DFT results

crystal  symmetry  method  result
Li3TaS4  I-42m  r2SCAN+rVV10  mass density 3.21 g/cm^3; energy above the convex hull of competing phases 48 meV/atom; cohesive energy of the solid 4.53 eV/atom
Mg2Pd  Pnma  GGA-PBE  mass density 4.77 g/cm^3; energy above the convex hull of competing phases 11 meV/atom; cohesive energy of the solid 2.76 eV/atom; DOS at the Fermi level 0.37 per eV per atom